{"compound": "amorphous InGaZnO4 of low density (5.53 g/cm³)", "system": "O atom (bonded to 2 In, 1 Ga and 1 Zn; to 3 In without the defect; 3.66 Å from the defect) at interstitial H (charge -1; as a hydroxyl; nearest metals Ga at 2.3 Å, Zn at 2.6 Å, In at 2.8 Å, In at 2.8 Å and Zn at 2.9 Å)", "method": "r2SCAN meta-GGA", "remark": "not checked against measurements; a learned potential made the glass; it may ionize in a larger cell; metals trap two of the electrons, and in HSE06 such forms are almost never as stable as charge +1; includes a lasting rearrangement of the glass; without the cell's charged background, about 0.2 eV higher per unit of positive charge; with the core hole its sign may differ", "initial-state O 1s binding energy relative to the average for oxygen in the defect-free film [eV]": -0.91, "defect-induced initial-state shift in the O 1s binding energy of the same atom [eV]": -0.41}